First-principles data

Compound	Symmetry	Method	Remark	Mixing energy relative to ZrNbGa and ZrNbAl in the I4/mmm structure [meV per atom]
Zr2Nb2AlGa	Cmcm	AM05	doubtful: it includes the strain energy of another functional's geometry	1.789